Computed values

- BaNiIn4 (Cmcm, orthorhombic): DFT (r2SCAN) spectral width of the hyperbolic regime 0.00 eV, average interband ε₂ between 800 and 2500 nm 48
- Ba2Au5Si2 (P4/mmm): DFT (r2SCAN) spectral width of the hyperbolic regime 0.00 eV, average interband ε₂ between 800 and 2500 nm 20